DFT results

formula; case; functional; d(N–H) at the TS (bond formed) [Å]; transition-state interatomic distance of the Ga–H bond broken in the reaction [Å]; lower bound on the imaginary mode frequency at the first-order saddle point [1/cm]
hydrogen-covered GaN(0001); reaction NH2(g) + H* → NH3(g) (abstraction by a radical) at a surface Ga atom, θ_H = 0.75 ML, cell area 1.05 nm²; r²SCAN+rVV10; 2.17; 1.63; 170